Computed values

Within HISS, the complex formed by Mn incorporated on the Ga sublattice and a N monovacancy (Mn_{Ga}–V_{N}) in GaN (gallium mononitride) (spin magnetic moments of 4 and 5 μB in charge states +1 and 0, respectively, metastable in charge state +1) (remark: the carrier changes its orbital on the way; such barriers missed their lab check, and real ones can be far lower) is found to have a classical capture barrier from the configuration-coordinate curves (electron capture at charge +1) of 1.40 eV, a Marcus capture barrier (electron capture at charge +1) of 2.26 eV and a Marcus capture barrier (hole capture at charge 0) of 0.02 eV.
Within HSE06 on r2SCAN+rVV10 geometries, wurtzite-structure Al₀.₆₇Sc₀.₃₃N containing 4.17 at.% calcium and 4.17 at.% titanium relative to total cations (zero external stress, random alloy modelled by one Al₂₈Sc₁₆Ti₂Ca₂N₄₈ SQS) (remark: this method missed its lab check) is found to have a calculated band gap (counting any defect levels) of 3.71 eV.
The complex formed by Ca incorporated on the Al sublattice and Li incorporated on the Al sublattice (Ca_{Al}–Li_{Al}) in AlN (aluminium nitride) (lowest-energy configuration for each charge state) was studied in DFT-r2SCAN (remark: its two charges lie on unlike sites or axes; not checked against measurements), where its transition level above valence band (0/-2) equals 0.97 eV, its pressure coefficient of the transition level's height above the valence band (0/-2) equals 3 meV/GPa and its pressure coefficient of the transition level's depth below the conduction band (0/-2) equals 39 meV/GPa.
The recoil ejection of H from the surface of α-Al₂O₃(0001) hydroxylated to 15.3 bridging OH per nm² (hydrogen at the very top of the slab, attached through 1 H–O bond, recoiling perpendicularly outward, 0 K, 1.37 nm² cell) was studied in DFT-r2SCAN (remark: not checked against measurements), where its frozen-atom removal energy (to take neutral H far away with every atom frozen) equals 5.01 eV.
the encounter complex in the gas-phase protolytic reaction of YCl₃ with N₂H₄ yielding Y(NH₂NH)Cl₂ and HCl (spin multiplicity 1) was studied in ωB97X-D3(BJ), where its H-Cl distance (bond that the reaction forms) equals 2.79 Å and its H-Cl Mayer bond order (bond that the reaction forms) equals 0.03.
Within HSE06 ΔSCF on r2SCAN+rVV10 geometries, a C atom (bonded to 3 H and C; one of 4 alike) of intact adsorbed Si(OEt)4 on clean m-ZrO₂(1̄11) (adsorbate coverage of 0.75 per nm²) (remark: not checked against measurements) is found to have a core-level C 1s binding-energy shift (relative to C bonded to 3 H and C in gaseous Si(OEt)4) of -0.16 eV.
One impact of a neutral 50 eV Ar atom on fluorinated monoclinic HfO2(-111), with 18.3 F per nm² (incident along the normal, aimed at a point 0.1 Å from the highest atom, which is F, on a line that passes 0.08 Å from F 1.8 Å above the top and 0.69 Å from Hf at the top, slab at 0 K, depths below the host's highest atom, negative above it) was studied in r2SCAN molecular dynamics (remark: one trajectory, not a mean), where its depth of the projectile (at 63.2 fs) equals -2.46 Å, its depth of the projectile (at 104.9 fs) equals -2.75 Å, its depth of the projectile (at 145.1 fs) equals -3.11 Å and its depth of the projectile (at 187.1 fs) equals -3.48 Å.
Within RPBE at r2SCAN's lattice, the complex formed by B incorporated on the C sublattice and B incorporated on the Si sublattice (B_{C}–B_{Si}) in 3C-carborundum (F4̄3m, cubic) (3C polytype, charge +1, C3v symmetry, local vibrational mode: the highest of 2, degenerate, in a phonon gap) (remark: its lab check passed, but had no case like this; may depend on the cell's size and k-points) is found to have a harmonic wavenumber of 682 cm-1.
A Zn atom (bonded to 4 O; 3.81 Å from the defect) at an O vacancy (charge +2; the missing O was bonded to 2 Ga and 1 Zn; nearest metals Ga at 2.0 Å, Zn at 2.5 Å, Zn at 3.1 Å, Ga at 3.2 Å and Zn at 3.4 Å) in amorphous In-Ga-Zn oxide (In:Ga:Zn = 1:3:6) was studied in LAK on r2SCAN geometries (remark: such values missed their lab check; a learned potential made the glass; includes a lasting rearrangement of the glass), where its quadrupole coupling C_Q of ⁶⁷Zn equals -21.9 MHz.
The etch reaction CdF2(s) + 2 HI(g) → CdI2(g) + 2 HF(g) of CdF₂ (bulk) (Fm-3m) was studied in rev-vdW-DF2//r2SCAN+rVV10 (remark: only r2SCAN+rVV10 has a lab check's verdict), where its overall reaction energy per atom removed equals 0.18 eV.
Within ωB97M-V//r2SCAN+rVV10, the ligand transfer F* + SnCl4 → Cl* + SnFCl3, which hands Cl to a top La atom (originally bonded to 9 F) on LaF₃(0001) facet (cell area 1.33 nm²) (remark: r2SCAN+rVV10 missed its lab check on barriers; a lower path may exist) is found to have an activation barrier (from the adsorbed state) of 0.98 eV, a transition-state energy (relative to the separated reactants) of -0.28 eV, a reverse barrier (from the adsorbed products) of 0.88 eV and an overall barrier (largest rise from any state to a later one, desorption included) of 1.40 eV.
the reaction Mo((CH3)3CN)2(N(CH3)2)2(g) + 2 NH3(g) → MoN(s) + 2 CH3C(CH2)CH3(g) + 4 HCN(g) + 8 H2(g) + 1/2 N2(g) was studied in rev-vdW-DF2 (remark: this method missed its lab check, putting depositions too far uphill), where its electronic reaction energy equals 9.45 eV, its reaction free energy with each gas at 1 bar (200 °C) equals -0.14 eV, its reaction free energy with each gas at 1 bar (300 °C) equals -1.71 eV and its reaction free energy with each gas at 1 bar (400 °C) equals -3.29 eV.
Within optB88-vdW//rev-vdW-DF2, the reaction Al(CH3CH(CH2)CH3)3Cl* + Ni(tmeda)Cl* → Ni(CH3CH(CH2)CH3)(tmeda)Cl* + Al(CH3CH(CH2)CH3)2Cl* on Al-terminated Ni2Al3(10-11) (tmeda: tetramethylethylenediamine) (remark: the same calculation in rev-vdW-DF2 missed its lab check; only an estimate, as no saddle converged; further bonds break past the saddle; the top lies below the separated reactants or products) is found to have an activation barrier from the separately adsorbed reactants of 2.40 eV.
Within DD-RSH-CAM, Ni incorporated on the Zn sublattice (Ni_{Zn}) in ordered ZnSe₀.₂₅S₀.₇₅ (P4̄3m, cubic) (atomically ordered alloy) (remark: a charge may not be stable; this method missed its lab check) is found to have a highest stable charge of 0.00 e and a lowest stable charge of -1 e.
The complex formed by Al incorporated on the Si sublattice and Al incorporated on the Si sublattice (Al_{Si}–Al_{Si}) in sinoite (disilicon dinitride oxide) (charge +1, spin 3/2, about C1 symmetry, nucleus: N with 2 Si at 1.77 to 1.78 Å and 1 Al at 1.89 Å, 2.91 Å from the atom with the most spin) was studied in DFT-HSE06, where its net p spin on the atom (in its PAW sphere) equals 0.483 electrons.
A W interstitial defect (Wᵢ) in BiSbTe₃ (P2/m, monoclinic) (ordered alloy, under the most favorable growth conditions for the defect, Δμ_W = 0 eV relative to the elemental phase) was studied in r2SCAN+rVV10 with HSE06 band edges (remark: an unsure finite-size correction; a lower state may be missing; not checked against measurements), where its formation energy with Fermi level at valence band top (charge +6) equals 2.37 eV, its formation energy with Fermi level at valence band top (charge +4) equals 2.13 eV, its formation energy with Fermi level at valence band top (charge +3) equals 2.02 eV, its formation energy with Fermi level at valence band top (charge +2) equals 2.29 eV, its formation energy with Fermi level at valence band top (charge +1) equals 2.78 eV and its formation energy with Fermi level at valence band top (charge 0) equals 3.07 eV.